DFT results

Compound; Space group; Method; Result
KAcO2; I4_1/amd; r2SCAN meta-GGA; magnetization M 0.00 μB per atom
NaLiCO3; P-6c2; HSE06+D3; calculated E_gap 6.02 eV
Ba2PdThO6; Fm-3m; HSE06 hybrid DFT; calculated E_gap 3.66 eV
Cs2NaYCl6 (cesium sodium yttrium chloride); Fm-3m; r2SCAN+rVV10; magnetization M 0.00 μB per atom
CaEuSnCl6; P3m1; r2SCAN+rVV10, calibrated; ¹¹⁹Sn Mössbauer isomer shift 4.41 mm/s
TiBeP; P4/nmm; r2SCAN meta-GGA; "theoretical density 4.02 g/cm3; formation energy with respect to competing phases 190 meV atom⁻¹; cohesive energy 4.65 eV per atom; DOS at the Fermi level 0.53 per eV per atom"
KBiF6 (potassium hexafluorobismuthate); P4_2/mcm; r2SCAN meta-GGA; formation energy from the elements -2.38 eV per atom
Sr7Ge2Te2S7; Pmn2_1; r2SCAN meta-GGA; calculated Kane energy at the minimum direct band gap 3.93 eV